crystal  system  functional  ω_harm (lowest mode of the band) [1/cm]  highest harmonic normal-mode frequency within the band [1/cm]
otherwise H-covered Si(110)  band of the antisymmetric deformation of GeH3 bonded to Ge (2 modes per cell) at the reacting site before the step GeH3* → GeH* + H2(g) (at two bonded surface atoms (Ge-GeH3 and Ge-H)), 1.3 nm² cell  r²SCAN+rVV10  875  880